| Formula | Method | Average vacancy-set energy with RPA correction [eV] |
|---|---|---|
| ThCr2Si2-type YIr2Si2 | r2SCAN with the RPA's correction | 2.10 |
| B2 ScCu | r2SCAN with the RPA's correction | 1.60 |